Simulation summary

1. ferroelectric orthorhombic HfO2, nearest-neighbor F(O)–Si(Hf) pair, ground-state structure at each charge state q: HSE06 (remark: not checked against measurements) formation enthalpy change ΔHf of the defect (q = -1, EF = E_VBM) at -1.5% hydrostatic volumetric strain 190 meV, formation enthalpy change ΔHf of the defect (q = -1, EF = E_VBM) at +1.5% hydrostatic volumetric strain -196 meV, change in defect formation energy at -2% biaxial strain in the (001) plane for charge state -1, with the Fermi level at the VBM 234 meV, change in defect formation energy at +2% biaxial strain in the (001) plane for charge state -1, with the Fermi level at the VBM -345 meV, strain-induced shift in formation energy for charge state q = -1 with EF at the valence band maximum, uniaxial stress along [100], ε = -1% 28 meV, strain-induced shift in formation energy for charge state q = -1 with EF at the valence band maximum, uniaxial stress along [100], ε = +1% -37 meV
2. 3C-SiC (F-43m, cubic), C(Si), ground-state structure at each charge state q: HSE06 (remark: not checked against measurements) change in defect formation energy at -1.5% volumetric strain under hydrostatic deformation, charge state 0 -222 meV, change in defect formation energy at +1.5% volumetric strain under hydrostatic deformation, charge state 0 214 meV, formation energy at -2% (001) biaxial strain relative to the unstrained crystal, q = 0 -393 meV, formation energy at +2% (001) biaxial strain relative to the unstrained crystal, q = 0 378 meV, formation energy relative to the unstrained crystal at -1% strain under [110] uniaxial stress, defect charge 0 -104 meV, formation energy relative to the unstrained crystal at +1% strain under [110] uniaxial stress, defect charge 0 100 meV
3. Al1 N1, nearest-neighbor C(N)–V(Al) pair, ground-state structure at each charge state q: HSE06 (remark: not checked against measurements) formation enthalpy change ΔHf of the defect (q = -2, EF = E_VBM) at -1.5% hydrostatic volumetric strain 117 meV, formation enthalpy change ΔHf of the defect (q = -2, EF = E_VBM) at +1.5% hydrostatic volumetric strain -135 meV, change in defect formation energy at -2% biaxial strain in the (001) plane for charge state -2, with the Fermi level at the VBM 900 meV, change in defect formation energy at +2% biaxial strain in the (001) plane for charge state -2, with the Fermi level at the VBM -1004 meV, strain-induced shift in formation energy for the lowest-energy defect orientation, uniaxial stress along [100], -1% strain, q = -2, EF = E_VBM 173 meV, strain-induced shift in formation energy for the lowest-energy defect orientation, uniaxial stress along [100], +1% strain, q = -2, EF = E_VBM -181 meV
4. Si, nearest-neighbor Ga(Si)–Mn(i) pair, ground-state structure at each charge state q: HSE06 change in defect formation energy at -1.5% volumetric strain under hydrostatic deformation, charge state 0 90 meV, change in defect formation energy at +1.5% volumetric strain under hydrostatic deformation, charge state 0 -88 meV, formation energy shift for q = 0 under -2% in-plane biaxial strain on (001), energetically preferred orientation 117 meV, formation energy shift for q = 0 under +2% in-plane biaxial strain on (001), energetically preferred orientation -194 meV, formation enthalpy change of the defect in charge state 0 with uniaxial loading along [110] to -1% strain, preferred orientation 22 meV, formation enthalpy change of the defect in charge state 0 with uniaxial loading along [110] to +1% strain, preferred orientation -42 meV
5. HfZrO4 (Pc), Al on Hf's site next to F on O's site, an ordered alloy, in its lowest form at each charge: HSE06 (remark: not checked against measurements) change in defect formation energy at -1.5% volumetric strain under hydrostatic deformation, charge state 0 -42 meV, change in defect formation energy at +1.5% volumetric strain under hydrostatic deformation, charge state 0 23 meV, formation energy at -2% (001) biaxial strain relative to the unstrained crystal, q = 0 -146 meV, formation energy at +2% (001) biaxial strain relative to the unstrained crystal, q = 0 -16 meV, formation energy relative to the unstrained crystal at -1% strain under [100] uniaxial stress, defect charge 0 22 meV, formation energy relative to the unstrained crystal at +1% strain under [100] uniaxial stress, defect charge 0 -38 meV
6. alpha-Al2O3 (R-3c, rhombohedral), Hf(Al), ground-state structure at each charge state q: HSE06 (remark: the supercell may bias an open shell's anisotropy; not checked against measurements) change in defect formation energy at -1.5% volumetric strain under hydrostatic deformation, charge state 0 276 meV, change in defect formation energy at +1.5% volumetric strain under hydrostatic deformation, charge state 0 -267 meV, formation energy at -2% (001) biaxial strain relative to the unstrained crystal, q = 0 763 meV, formation energy at +2% (001) biaxial strain relative to the unstrained crystal, q = 0 -741 meV, formation energy relative to the unstrained crystal at -1% strain under [100] uniaxial stress, defect charge 0 110 meV, formation energy relative to the unstrained crystal at +1% strain under [100] uniaxial stress, defect charge 0 -135 meV
7. monoclinic ZrO2 (P2_1/c, monoclinic), Ru(Zr), ground-state structure at each charge state q: HSE06 (remark: the supercell may bias an open shell's anisotropy; not checked against measurements) formation enthalpy change ΔHf of the defect (q = +1, EF = E_VBM) at -1.5% hydrostatic volumetric strain -52 meV, formation enthalpy change ΔHf of the defect (q = +1, EF = E_VBM) at +1.5% hydrostatic volumetric strain 36 meV, change in defect formation energy at -2% biaxial strain in the (001) plane for charge state +1, with the Fermi level at the VBM -407 meV, change in defect formation energy at +2% biaxial strain in the (001) plane for charge state +1, with the Fermi level at the VBM 267 meV, strain-induced shift in formation energy for charge state q = +1 with EF at the valence band maximum, uniaxial stress along [100], ε = -1% -48 meV, strain-induced shift in formation energy for charge state q = +1 with EF at the valence band maximum, uniaxial stress along [100], ε = +1% 47 meV
8. β-Si3N4, Ir(i), ground-state structure at each charge state q: HSE06 (remark: the supercell may bias an open shell's anisotropy; not checked against measurements) formation enthalpy change ΔHf of the defect (q = +1, EF = E_VBM) at -1.5% hydrostatic volumetric strain 80 meV, formation enthalpy change ΔHf of the defect (q = +1, EF = E_VBM) at +1.5% hydrostatic volumetric strain -75 meV, change in defect formation energy at -2% biaxial strain in the (001) plane for charge state +1, with the Fermi level at the VBM 164 meV, change in defect formation energy at +2% biaxial strain in the (001) plane for charge state +1, with the Fermi level at the VBM -107 meV, strain-induced shift in formation energy for the lowest-energy defect orientation, uniaxial stress along [100], -1% strain, q = +1, EF = E_VBM 22 meV, strain-induced shift in formation energy for the lowest-energy defect orientation, uniaxial stress along [100], +1% strain, q = +1, EF = E_VBM -17 meV